{"formula": "a-SiO2 (4.1 OH/nm²)", "case": "band of the antisymmetric Si-O stretch of O bonded to two Si (mixed with the Si-O stretch of OH bonded to Si; bend of OH bonded to Si; the lower in wavenumber of 2 such; 2 modes per cell) at the reacting site after the step O-H* + O-Si(nPr)Cl2* → (O)2Si(nPr)Cl* + HCl (earlier: Si(nPr)Cl3 binds at O-H and loses Cl as HCl), 1.5 nm² per periodic cell", "xc": "r²SCAN+rVV10", "remark": "one small patch, and a learned potential made the glass; the product may have lower forms", "average bond length for the stretching mode [Å]": 1.650, "bond-parallel Cartesian force constant k_∥ between the two bonded atoms [eV/Å²]": 21.4, "portion of the band attributable to the stated motion [%]": 42}